DFT results

- O-terminated TiN(111) (1 ML of O on the sites of the next N layer, with H on one third of the O atoms), F atom (bonded to Mo; F-Mo 1.85 Å; one of 2 alike) of intact adsorbed MoF6, adsorbate coverage of 1.08 per nm²: RPBE ΔSCF on r²SCAN+rVV10 geometries (remark: its lab check passed, but had no case like this; an idealized termination; may be in another magnetic state; a bond of the surface opens; a charge-transfer final state, so the main line may lie higher) F 1s BE (vs. EF, one-point calibration to experiment) 683.55 eV
- pristine am-InGaZnO₄ surface, F atom (bonded to Mo; one of 4 alike) of intact adsorbed MoF6, adsorbate coverage of 0.86 per nm²: PBEsol ΔSCF on r²SCAN+rVV10 geometries (remark: its lab check passed, but had no case like this; one small patch, and a learned potential made the glass; partly dissociated, with a bond stretched by over 18%; a bond of the surface opens; less sure, as electrons probably drifted into a level that the hole pulls down) F 1s binding energy (referenced to the vacuum level of the adsorbate-free surface, calibrated to one measured line) 690.96 eV
- a-Al₂O₃ functionalized with OH at 7.2 groups/nm², F atom (bonded to Si; F-Si 1.63 Å) of intact adsorbed SiF4, adsorbate coverage of 0.90 per nm²: r²SCAN ΔSCF on r²SCAN+rVV10 geometries (remark: its lab check passed, but had no case like this; one small patch, and a learned potential made the glass; the surface is metastable, as it has a lower form; a bond of the surface opens) F 1s binding energy (referenced to the vacuum level of the adsorbate-free surface, calibrated to one measured line) 691.25 eV
- (2×1)-reconstructed Si₀.₅Ge₀.₅(100) with each dimer atom capped by a single H, F atom (in CF2; bonded to C; one of 2 alike) of reacted CF2 (inserted into a surface Ge-Si bond), adsorbate coverage of 0.82 per nm²: r²SCAN ΔSCF on r²SCAN+rVV10 geometries (remark: one random arrangement of the alloy; other products may be lower) F 1s binding energy (referenced to the vacuum level of the adsorbate-free surface, calibrated to one measured line) 690.72 eV
- Mo(110), with half a layer of O in threefold hollows (2×1), F atom (bonded to 2 Mo of the surface; F-surface Mo 2.08 to 2.20 Å) of reacted NF3 (split into N (on Mo) and 3 × F (on Mo)), coverage 0.89 per nm²: RPBE ΔSCF on r²SCAN+rVV10 geometries (remark: its lab check passed, but had no case like this; other products may be lower) F 1s BE (vs. EF, one-point calibration to experiment) 683.47 eV
- clean Ru(0001) surface, F atom (bonded to Ta, and to Ru of the surface; one of 3 alike) of intact adsorbed TaF5, adsorbate coverage of 0.99 per nm²: PBEsol ΔSCF on r²SCAN+rVV10 geometries (remark: its lab check passed, but had no case like this) F 1s BE (vs. EF, one-point calibration to experiment) 684.45 eV
- clean (001) face of HfO₂ in the monoclinic phase, F atom (in F5W; bonded to W, and to 2 Hf of the surface) of reacted WF6 (split into F5OW (with O from the slab, on Hf) and F (on Hf)), adsorbate coverage of 0.95 per nm²: r²SCAN ΔSCF on r²SCAN+rVV10 geometries (remark: its lab check passed, but had no case like this; the surface is metastable, as it has a lower form; other products may be lower) F 1s binding energy (referenced to the vacuum level of the adsorbate-free surface, calibrated to one measured line) 692.48 eV
- AlN(10-10), with one F on each top Al and one H on each top N, surface F atom (bonded to Al; level with the surface's top heavy atom; one of 6 alike): HSE06 ΔSCF on r²SCAN+rVV10 geometries (remark: its lab check passed, but had no case like this) F 1s XPS binding energy on the vacuum scale with single-line experimental calibration 691.21 eV
- bare CoSi2(111), ending in a Si-Co-Si trilayer, F atom (in F3S; bonded to S; one of 3 alike) of reacted SF6 (split into F3S (on Co) and 3 × F (on Si)), coverage 0.91 per nm²: r²SCAN ΔSCF on r²SCAN+rVV10 geometries (remark: its lab check passed, but had no case like this; other products may be lower) F 1s BE (vs. EF, one-point calibration to experiment) 686.39 eV
- a-Al₂O₃/a-In₃GaZn₂O₈ stack, added F atom (bonded to 1 Zn at 2.07 Å and 1 In at 2.15 Å with an angle of 86°; 4.2 Å into the amorphous In3GaZn2O8 from the interface) at an O vacancy with added 2 F (charge 0; 6.6 Å into the amorphous In3GaZn2O8 from the interface) in a stack: HSE06 ΔSCF (remark: atoms' shifts narrowly missed their lab check; one small model of the interface; includes a wider rearrangement of the stack) ECL(F 1s) − E_VBM(a-In₃GaZn₂O₈) on a binding-energy scale calibrated to one measured line 681.47 eV
- Si(100)-(2×1) with every dimer capped by one OH and one H, the OH groups aligned on one side of the row, F atom (in F4S, which has no bond to the surface; bonded to S; accepting an H bond from O; one of 2 alike) of reacted SF6 (split into F4S (with no bond to the surface) and 2 × F (on Si)), adsorbate coverage of 0.85 per nm²: PBEsol ΔSCF on r²SCAN+rVV10 geometries (remark: its lab check passed, but had no case like this; other products may be lower) F 1s binding energy (referenced to the vacuum level of the adsorbate-free surface, calibrated to one measured line) 689.87 eV
- gaseous niobium pentafluoride (NbF5), F atom (bonded to Nb; F-Nb 1.87 Å; one of 2 alike), isolated gas-phase molecule: RPBE ΔSCF on r²SCAN+rVV10 geometries (remark: its lab check passed, but lacked some of these elements) F 1s XPS binding energy on the vacuum scale with single-line experimental calibration 692.22 eV, F 1s core-level shift with respect to H-bound F in gaseous HF -2.09 eV